formula & system & functional & remark & log10(k$_1$/s⁻¹), forward step, T = 200 °C & log10(k$_1$/s⁻¹), forward step, T = 300 °C & log10(k$_1$/s⁻¹), forward step, T = 400 °C \\
\hline
TaF$_5$(ads) → TaF$_4$(ads) + F(ads) on Al$_3$Ta(110) (Al termination, H precoverage 17.2 nm⁻²) & slab area 1.4 × 10⁻¹⁴ cm² per cell & harmonic transition-state theory on rev-vdW-DF2 & this method missed its lab check on clean surfaces' barriers; the surface itself rearranges; the search may have missed a lower arrangement of the layer; may include a further rebuilding of the surface; may be too fast, as any rise to the separated fragments isn't counted & 5.4 & 6.6 & 7.4 \\